Calculated properties

K2LiSb (space group Cmcm) by r2SCAN+rVV10 -> density 2.46 g/cm³, energy above competing phases 7 meV/atom, cohesive energy 2.18 eV/atom
Hf2Bi (space group I4/mmm), start: HSE06 by G₀W₀@HSE06 with spin-orbit coupling -> margin of the class by G0W0 0.00 eV, inversion energy by G0W0 (negative if inverted) 0.00 eV
Ag2GaBS4 (space group I-4) by r²SCAN -> volume 18.8 Å³ per atom
LiBi2Cl7 (100) (space group P-1) by r2SCAN+rVV10 -> surface energy 0.13 J/m²
rocksalt CsF by r2SCAN+rVV10 -> density 4.79 g/cm³, energy above competing phases -359 meV/atom, cohesive energy 3.75 eV/atom; vs experiment: density 4.64 g/cm³ (single crystal), cohesive energy 711 kJ/mol (heats of formation)
Ba4Nd4Cu4MnTi3O22 (space group P4mm) by r2SCAN+U (remark: 4f moments left out; the magnetic order is undecided) -> largest atomic moment 2.52 μB, magnetisation 0.07 T, lead of parallel spins over the best other order -138 meV per magnetic atom
half-Heusler ZrPtSn by the relaxation of a second structure type (r2SCAN) -> calculated change of the functional's gap to the ZrBeSi-type form -1.12 eV, change of volume to the ZrBeSi-type form -11.0 %
Mg4FeO5 (space group C2/m) by r2SCAN+U -> magnetic moment 0.00 μB per atom
Fe5Al4 (space group I4/mmm) by r²SCAN -> bulk modulus 137 GPa
Zr3Al2N (space group P4132) by r²SCAN -> bulk modulus 149 GPa
PdSeS (space group P212121) by r²SCAN -> density 5.57 g/cm³, energy above competing phases 9 meV/atom, cohesive energy 3.51 eV/atom
Sr2YTaO6 (space group I4/m) by the RPA on formation and cohesion (on r2SCAN's orbitals) -> cohesive energy by the RPA 6.47 eV per atom, formation energy by the RPA -3.46 eV per atom
KMo3Se3 (space group P63/m) by r²SCAN -> shear modulus 20 GPa, Young's modulus 51 GPa
Sm2MgRh2 (space group Immm) by GGA-PBEsol -> energy to lift an f electron into the empty bands, in the Hubbard-I limit 5.2 eV
calcite-type FeBO3 (space group R-3c) by r²SCAN -> density 4.26 g/cm³, energy above competing phases 1 meV/atom, cohesive energy 5.99 eV/atom; vs experiment: density 4.28 g/cm³ (trigonal, 298 K, X-ray density)
Li6PdZn2 (01-11) (space group R-3m) by r²SCAN -> surface energy 0.69 J/m²
Cs2Zn3SiP4 (010) (space group C222) by r²SCAN (remark: may be polar) -> surface energy 0.90 J/m²
Sc3AsSe3 (space group I4132), nonmagnetic calculation by r2SCAN+rVV10 -> formation energy -1.86 eV per atom
RbHSeO3 (001) (space group P-1) by r²SCAN -> surface energy 0.12 J/m²
Cu2MoO5 (space group C2/m) by r2SCAN+U+rVV10 -> calculated least direct gap 1.87 eV
anti-Ruddlesden-Popper Sr4P2O (space group I4/mmm) by r2SCAN+rVV10 -> density 3.90 g/cm³, energy above competing phases -32 meV/atom, cohesive energy 4.34 eV/atom
Mg3MoN4 (space group Pmn21) by HSE06, with r2SCAN's spin-orbit correction -> calculated band gap in the cell 4.24 eV
CeNi2Sn2 (space group P4/nmm) by r²SCAN (remark: not an altermagnet) -> spin polarisation of a current along its best direction 0.00 %, largest altermagnetic splitting 0.00 eV, mean altermagnetic splitting 0.000 eV
Ta2NbOs (space group Fm-3m) by the RPA on formation and cohesion (on r2SCAN's orbitals) -> cohesive energy by the RPA 8.27 eV per atom, formation energy by the RPA -0.328 eV per atom